MoN (Pnma), Ar trapped at a vacancy of Mo, Ar next to 6 N and 8 Mo by DFT-r2SCAN → lowest of the three local vibrational mode energies of Ar (host atoms fixed) 32 meV, second-lowest of the three local vibrational mode energies of Ar (host atoms fixed) 36 meV, ħω_max of the three Ar modes (fixed host) 45 meV